Simulation summary

Task: estimate the r2SCAN result for chalcopyrite CuBSe$_{2}$.
Answer: lowest optical phonon at the zone centre (negative if imaginary) 78.01 cm⁻¹, mean electronic relative permittivity 8.840 and long-wavelength refractive index (mean over directions) 2.973

Q: What does PET-OMat-S (machine-learned potential) give for NiAu$_{2}$CuSn$_{2}$ (Immm, No. 71) (+2.25% uniaxial strain along [001], other dimensions held)?
A: The lowest optical phonon at the zone centre (negative if imaginary) is 45.16 cm⁻¹.